compound & system & functional & remark & reaction energy per added molecule (on going from 4.28 to 5.00 per nm², negative if favourable) [eV] \\
\hline
bare Pt(111) & ordered monolayer of the phosphonic acid C7H9O3P (R-PO(OH)2 → RPO3H* + ½ H2, R = benzyl) & optB88-vdW on rev-vdW-DF2 geometries & not checked against measurements; a small difference, which magnifies errors & -0.2 \\